Within r2SCAN, PdMg (P4/mmm, tetragonal) (remark: metallic, and in good metals electrons carry most of the heat) is found to have an electronic heat conductivity λ_e at 300 K by the Wiedemann–Franz–Lorenz law of 160 W/(m·K), an average sound velocity v_m of 2.61 km/s, a fastest elastic wave speed in any crystal direction of 5.20 km/s, a slowest speed of sound in any crystal direction of 1.58 km/s, a Z_ac (polycrystalline) of 32.9 MRayl and a κ_min (Cahill, 300 K) of 0.77 W/(m·K).